When triclinic C8H6O4S2W (P-1) (2 GPa) is calculated with r²SCAN+D3(BJ) (remark: doubtful: the cell isn't fully relaxed), the reciprocal of the direction-averaged inverse hole effective mass is 3.421 m_e. When orthorhombic MoTa2O8 (Cmm2) is calculated with DFT-r2SCAN, the reciprocal of the direction-averaged inverse hole effective mass is 2.375 m_e. We ran r²SCAN+D3(BJ) on triclinic C6H11NO2 (P-1) (+1.5% strain applied along the [010] axis) (remark: doubtful: a label or description may not fit the structure that was computed) and found that its reciprocal of the direction-averaged inverse hole effective mass is 4.246 m_e and its uniaxial normal stress (compression negative) is 0.104 GPa. We ran DFT-PBEsol on cubic RhPbRbF6 (F-43m) (4 GPa) (remark: doubtful) and found that its reciprocal of the direction-averaged inverse hole effective mass is 4.677 m_e.